First-principles data

[r2SCAN+rVV10] Nb3Ir (space group Pm-3n), (100) surface: surface energy per unit area = 3.1 J/m2